Calculated properties

compound	symmetry	system	functional	remark	lowest optical phonon at the zone centre (negative if imaginary) [cm⁻¹]
SnSiO₄	Cc, #9	-	MACE-MPA-0+D3(BJ) (machine-learned potential)	-	32.44
HfWO₄	Pc, #7	-	PET-OMat-S (machine-learned potential)	-	103.5
In₅AlP₆	P-4m2, #115	-	GFN1-xTB (tight binding)	-	43.12
Fe₅MnO₈	F-43m, #216	-	SevenNet-l3i5 (machine-learned potential)	-	119.3
Sn₅Te₄	I4/mmm, #139	-	PBEsol	doubtful: it relaxed to a cell whose proportions differ from the given one's by over 8%	-27.33
Ba₃VO₅	I4/mcm, #140	-	SevenNet-0 (machine-learned potential)	-	-67.26
MoWS4	P-6m2	+0.5% biaxial strain in the (0001) plane	PET-OMat-S+D3(BJ) (machine-learned potential)	-	25.73
HfNbGa₄	Pmmm, #47	-	PET-OMat-S (machine-learned potential)	-	38.04
thortveitite (Sc2Si2O7)	C2/m	-	r2SCAN	-	139.3
KLaHf₂O₆	P4/mmm, #123	under 3 GPa	PBEsol+D3(BJ)-ATM	-	-42.40
BaSrCa2Sn2	Pmn21	-	PET-OMAD-S (machine-learned potential)	-	53.22
Zn₅S₂SeTe₂	R3m, #160	-	MACE-MPA-0 (machine-learned potential)	-	29.50
InGaPAs	R3m, #160	-	vdW-DF	-	57.49
PtCuAl5	Cm	-	SevenNet-l3i5 (machine-learned potential)	-	67.28
In₂GaP₃	Imm2, #44	sheared by +6.75% between the [010] and [001] axes	PBEsol	-	65.92
La3SiI5	P-1	-	PET-OMAD-S (machine-learned potential)	-	14.94